Calculated properties

Within HSE06, Al on Zr's site next to Hf on Zr's site in monoclinic ZrO2 in P21/c (charge 0, spin 1/2, about C1 symmetry, nucleus: Zr with 7 O at 2.05 to 2.32 Å, 2.32 Å from the atom with the most spin) (remark: a lower, rearranged state exists) is found to have a quadrupole interaction constant eQV_zz/h for zirconium-91 of -38.5 MHz, a nuclear quadrupole coupling asymmetry η of 0.46, a local spin population from Voronoi analysis of -0.011 electrons, a s-orbital spin population in the atom's PAW sphere of -0.002 electrons, a l = 1 component of the spin population in the atom's PAW sphere of -0.001 electrons and an atomic d spin population ρ_d (PAW sphere) of -0.008 electrons.